crystal	system	method	remark	average formation energy per adsorbate at a coverage of 6.3 nm⁻², relative to gas-phase I2 [eV]	average formation energy per adsorbate at a coverage of 7.2 nm⁻², relative to gas-phase I2 [eV]	average formation energy per adsorbate at a coverage of 8.1 nm⁻², relative to gas-phase I2 [eV]
atomic I adlayer on Si-terminated CoSi2(111)	A = 1.12 nm²	RPBE//rev-vdW-DF2	not checked against measurements	-0.68	-0.58	-0.52